Formula, Symmetry, System, Theory, Remark, Substitution energy E_sub [eV]
Sn3Sr9O2, P-3m1, "Ge replacing Sn (Ge_Sn) (site 2 of 2), sublattice concentration 1/6", vdW-DF2, doubtful: it includes the strain energy of another functional's geometry, 0.49